Computed values

According to PBE0@PBE, a sheet of 2H-PbI2 (P-3m1) (2 layers) has an electron affinity of 3.33 eV.

According to SevenNet-l3i5 (machine-learned potential), Ga4In4As6SbP (Pm) has a bulk modulus of 50 GPa.

According to PBEsol, the (001) face of rhodium monosilicide (P21/c) (5.1 Å film) has a N(E) within ~0.2 eV of EF of 0.454 states/eV per atom.

At the revPBE+D3(BJ) level, a sheet of GaSe (P-6m2) (4 layers) shows an electron affinity of 3.93 eV. In experiments on GaSe (phase not stated), the electron affinity is 3.35 eV.

According to SevenNet-l3i5 (machine-learned potential), a neutral vacant N site (Va_N) (site 2 of 2) in orthorhombic magnesium germanium nitride (32-atom cell, from the pure elements) has an E_f of 2.94 eV.

At the rev-vdW-DF2 level, a Sb dopant on a Mo site (Sb_Mo) in 2H-molybdenum(IV) selenide (1 in 8) shows a substitution energy E_sub of 4.60 eV.

According to PBE0, In2PAs (P-4m2) has a calculated largest energy gap near the Fermi level of 1.503 eV and a calculated energy gap between occupied and unoccupied states of 1.503 eV.

At the MEAM (force field) level, Ti (Fm-3m) shows a GH of 46.59 GPa, a modulus of elasticity (Hill average) of 122.3 GPa, a single-crystal elastic constant C11 of 148.6 GPa, a single-crystal elastic constant C12 of 88.74 GPa, a single-crystal elastic constant C44 of 62.68 GPa and a Poisson's ratio (Hill) of 0.312. Experimentally, Ti (P63/mmc) has a Young's modulus of 110 GPa (annealed). Experimentally, Ti (α (hcp), P63/mmc) has a shear modulus of 45.6 GPa (293 K). Experimentally, Ti (α hcp, P63/mmc) has a Poisson's ratio of 0.32.

At the PBEsol level, the (11-20) face of wurtzite cadmium(II) sulfide (10.3 Å film) shows a calculated band gap of 1.73 eV. Measurements on bulk CdS (P63mc) find a band gap of 2.42 eV (bulk).

At the PBE0 level, TaAgCu2S2Te2 (P2) (remark: doubtful: it includes the strain energy of another functional's geometry) shows a mixing enthalpy with respect to Cmm2 Cu3TaS2Te2 and Cmm2 Ag3TaS2Te2 of -7.194 meV per atom.

According to r2SCAN, MgNa4Te2Br2 (I4/mmm) has a direction-averaged hole mass mh (harmonic mean) of 0.558 mₑ.

According to SevenNet-0 (machine-learned potential), an In dopant on a Mg site (In_Mg) in Al2MgS2Se2 (R-3m) (under -2.4% of biaxial strain in the (0001) plane (on the ordered crystal's own axes), 1 in 4) (remark: doubtful: it includes the strain energy of another functional's geometry) has a substitution energy E_sub of 1.86 eV.